Ti2N2ClBr (R3m), neutral antisite nitrogen on the chlorine sublattice, 24-atom supercell, referenced to the pure elements
functional: PBE+D3(BJ)
E_form: 5.29 eV

CrNaSSe (R3m), neutral sodium vacancy, 28-atom supercell, referenced to the pure elements
functional: DFT (PBEsol)
remark: doubtful: it includes the strain energy of another functional's geometry
E_form: 2.11 eV